* AgNaY$_2$Sr$_2$Se$_6$ (Amm2): r²SCAN0 theoretical band gap 3.30 eV
* SnHgLi$_2$SeTe$_3$ (Cm): DD-r²SCANH theoretical band gap 1.47 eV
* ZnMg$_3$CdS$_2$Te$_3$ (Cm), -2.4% equibiaxial strain in (001): LDA theoretical band gap 1.04 eV
* YSc$_3$S$_8$ (yttrium scandium sulfide) (P1): RS-DDH theoretical band gap 2.44 eV
* B2 AlIr (Pm-3m), -2.25% axial strain in the [001] direction: LDA theoretical band gap 0.00 eV
* Cs$_2$LiAg$_3$F$_6$ (cesium lithium silver fluoride) (C2): HISS theoretical band gap 4.09 eV
* Pb$_3$Ge$_2$S$_3$Se$_2$ (R3m), in the unit cell of Pb$_3$Sn$_2$S$_3$Se$_2$: r²SCANh+SOC (remark: doubtful: the cells may differ in a second way, such as a distortion that only some of them made, so their differences needn't come from the stated change) theoretical band gap 1.10 eV
* BaTiF$_6$ (barium titanium fluoride) (Fm-3m): HSE06 theoretical band gap 7.19 eV